First-principles data

Mo2PtNi intermetallic (P4/mmm) / r2SCAN+rVV10 / ħω_p (directional average) 5.639 eV / Drude ħω_p (ab-plane component) 5.669 eV / intraband plasma energy for polarisation parallel to the c axis 5.581 eV / bulk resistivity × MFP, directional mean 8.565 10⁻¹⁶ Ω m² / ρ0λ within the basal plane 8.709 10⁻¹⁶ Ω m² / ρ0λ along c 8.289 10⁻¹⁶ Ω m²
In5GaS8 (I-4), +1% uniaxial strain along [110] / r2SCAN / average volume per atom 23.5 Å3/atom
TiMnRhSn intermetallic (F-43m) / SCAN / average volume per atom 14.7 Å3/atom
ordered Hf0.75Zr0.25O2 (P1) / PBEsol / one-third of the trace of the high-frequency dielectric tensor 5.040 / polarization-averaged long-wavelength refractive index 2.245
Pb4Sn2SeTe5 (P3m1) / HSE06 / calculated band gap Eg 0.77 eV
LaFClI (R3m), -1.5% biaxial strain in the (0001) plane / PET-MAD-S 1.6+D3(BJ) (machine-learned potential) / average volume per atom 26.9 Å3/atom
W2NbS3Se3 (Cm) / rev-vdW-DF2 / density of electronic states g(E) within roughly 0.2 eV on either side of the Fermi level 0.336 states/eV per atom
Mg2Cd3S2Se3 (R3m) / r2SCAN / average volume per atom 26.4 Å3/atom
TaAgGe2 (tantalum silver germanide) (P4/nmm) / PET-OMat-S (machine-learned potential) (remark: without LO-TO splitting) / top zone-centre optical mode 217 cm⁻¹
PtCl3I (C2/m), +2.4% biaxial strain in the (001) plane, other dimensions held / rVV10 / average distance from each atom to its closest neighbor 2.462 Å / shortest Cl nearest-neighbour distance 2.375 Å / longest Cl–X distance (X = first-shell neighbor) 2.486 Å
ZrNbCr4 intermetallic (F-43m) / MACE-MPA-0 (machine-learned potential) / E_f -0.05 eV/atom
Ga6P2AsSb3 (P3m1), +3.6% uniaxial strain along [0001] / LDA / calculated band gap Eg 0.00 eV